DFT results

At the DFT-r2SCAN level, the (010) face of In₂ScF₇ (Cm) shows a surface energy γ of 0.72 J m⁻². According to DFT-r2SCAN, Mg2Nb3N5 (C2/m) has a volume per atom of 10.3 A^3/atom. According to DFT-r2SCAN, Pt₃MgO₆ (Cmmm) has a volume per atom of 11.2 A^3/atom. According to DFT-r2SCAN, V4Au2C3 (C2/m) has a K0 of 207 GPa.